Calculated properties

At the the relaxation of a second structure type (r2SCAN) level, delafossite InAgO2 shows a DFT-calculated bandgap of the chalcopyrite phase of 0.00 eV.